DFT results

Task: estimate the DFT (r2SCAN) result for a vacancy–S defect pair (V_Ga–S_P) in 3C-GaP (most stable configuration of each charge state) (remark: the spin is unsure; not checked against measurements).
Answer: acceptor level (0/−) above Ev 0.37 eV, ∂(ε(0/-1) − E_VBM)/∂P -14 meV/GPa and d[EC − ε(0/-1)]/dP -6 meV/GPa

Q: What does HISS give for Re on C's site in C (Fd-3m) (net spin 1 μB at charge 0 and 0 μB at charge -1) (remark: this method missed its lab check)?
A: The acceptor level (0/−) above Ev is 3.73 eV and the acceptor level (0/−) below Ec is 2.29 eV.